Simulation summary

| formula | system | method | longest molybdenum-phosphorus bond length in the adsorbate [Å] | longest fluorine-phosphorus bond length in the adsorbate [Å] |
|---|---|---|---|---|
| Mo(PF3)6* on PF3-precovered Mo(110), 1.7 PF3 nm⁻² | in-plane cell area 1.75 nm² | rev-vdW-DF2 | 2.38 | 1.59 |